Task: estimate the r2SCAN result for HfNi9Si2 (hafnium nickel silicide) (P4/mmm, #123).
Answer: reflectivity (450 nm) 54 %, reflectivity (550 nm) 60 %, reflectivity (633 nm) 66 % and reflectivity (650 nm) 66 %

Task: estimate the r2SCAN+U result for perovskite KCoF3 (Pm-3m, #221).
Answer: largest sphere-integrated spin magnetisation 2.63 μB
Experimentally, KCoF3 (Pm-3m) has an ordered moment of 3.3 μB (perovskite, for Co).

Q: What does HSE06 give for Rb2Cu2PaSe4 (rubidium copper protactinium selenide) (C2/m, #12)?
A: The calculated band gap is 1.68 eV.

Task: estimate the r2SCAN+rVV10 shifted to the HSE06 gap result for KAgZnS2 (potassium silver zinc sulfide) (Cmme, #67).
Answer: calculated offset of the absorption onset above the band gap 0.49 eV, E_onset (direct absorption, α = 10/μm) 3.77 eV, direct absorption coefficient at 589 nm 0.00 per μm and ideal solar cell efficiency for a 0.5 μm thick absorber with direct absorption only 2.5 %

Task: estimate the r2SCAN result for intermetallic IrAu3Zn4 (P4/mmm, #123).
Answer: Im ε_inter at ħω = 3 eV 9.3 and Im ε_inter at ħω = 5 eV 5.4

Q: What does r2SCAN+U+rVV10 shifted to the HSE06 gap give for PbInVCl6 (P312)?
A: The refractive index in the long-wavelength limit is 2.00, the electronic part of the relative permittivity (εel) is 4.00, the refractive index at a wavelength of 589 nm is 2.08, the birefringence in the long-wavelength limit is 0.076, the birefringence Δn at 589 nm is 0.009 and the E_onset (direct absorption, α = 1/μm) is 1.85 eV.

Task: estimate the r2SCAN result for intermetallic Ba8Cu2Ag (C2/m, #12).
Answer: average Bader charge of Ba 0.62 e, average Bader charge of Cu -1.56 e and average Bader charge of Ag -1.82 e

Q: What does r2SCAN give for intermetallic FeCoNiAl (F-43m, #216)?
A: The atomic volume is 11.7 Å3/atom.

Q: What does r2SCAN give for LaZrP2 (R-3m)?
A: The minimum zirconium–phosphorus bond distance d_min is 2.71 Å and the minimum lanthanum–phosphorus bond distance d_min is 2.95 Å.

Task: estimate the HSE06 result for RbAgPuTeSe2 (P21/m, #11).
Answer: calculated band gap 0.00 eV

Task: estimate the r2SCAN+rVV10 result for BaIn2Se4 (barium indium selenide) (Cccm, #66).
Answer: average Bader volume per Ba atom 27.7 Å^3, average Bader volume per In atom 19.8 Å^3 and average Bader volume per Se atom 36.5 Å^3

Q: What does r2SCAN give for NbRuP (niobium ruthenium phosphide) (Pnma, #62)?
A: The density of states at the Fermi level is 0.22 per eV per atom.

Task: estimate the r2SCAN result for intermetallic Hf2TaFe3 (P4/mmm, #123).
Answer: net spin moment 0.00 Bohr magnetons per atom

Q: What does r2SCAN give for Rb2BaPa2O7 (rubidium barium protactinium oxide) (I4/mmm, #139)?
A: The VB1–VB2 splitting is 0.10 eV.

Q: What does r2SCAN give for Sr2Pd3CuSi4 (strontium palladium copper silicide) (P-4m2, #115)?
A: The formation energy from the elements is -0.62 eV per atom.

Q: What does r2SCAN give for intermetallic Rh2NbAl (P4/mmm, #123) (remark: metallic, and in good metals electrons carry most of the heat)?
A: The carrier thermal conductivity LσT at 300 K calculated with PBEsol is 62 W/(m K), the bulk-to-shear modulus ratio is 2.00, the longitudinal sound velocity vL is 6.37 km/s, the transverse speed of sound is 3.49 km/s, the vm is 3.89 km/s, the Debye temp. is 475 K and the κL,min is 1.3 W/(m K).